Simulation summary

r2SCAN meta-GGA run on Zr5Sb3As (P63/mcm) finished: crystal density = 7.76 g/cm³, ΔE vs. competing phases = 23 meV/atom, cohesive energy = 5.27 eV/atom, DOS at the Fermi level = 0.64 per eV per atom
r2SCAN+rVV10 run on hafnium orthosilicate (No. 141) finished: crystal density = 6.99 g/cm³, ΔE vs. competing phases = -50 meV/atom, cohesive energy = 7.33 eV/atom [measured: density = 7 g/cm³ (tetragonal, 298 K)]